Calculated properties

alpha-quartz silica, nearest-neighbor Al_Si–Hᵢ pair, charge +1, spin 1/2, about C1 symmetry, nucleus: O with 1 Si at 1.61 Å and 1 Al at 1.69 Å, 2.65 Å from the atom with the most spin
functional: r²SCAN on HSE06 geometries
remark: HSE06, which gave the structure, may spread the hole too far; in a test radical the isotropic part was over 25% off the all-electron value
isotropic part of the ¹⁷O hyperfine tensor: -24.0 MHz
electron–nuclear dipolar coupling constant T for ¹⁷O (A∥ = A_iso + 2T): -36.4 MHz